Computed values

Compound & Space group & Theory & Density of states N(E) averaged over approximately E$_{F}$ ± 0.4 eV [states/eV per atom] \\
\hline
Hf$_{2}$TiNi$_{4}$Si$_{4}$ (hafnium titanium nickel silicide) & #71 & OFR2 & 0.411 \\